Within DD-PBE0 on HSE06 geometries, a pair made of a Hf atom occupying an Al lattice site and an Al monovacancy in 2H-aluminium nitride (+1 charge state, S = 3/2, symmetry close to Cs) (remark: the ground state is unsure) is found to have a net spin on all the Al atoms of 0.03 electrons, a net spin on all the Hf atoms of -0.01 electrons and a net spin on all the N atoms of 2.98 electrons.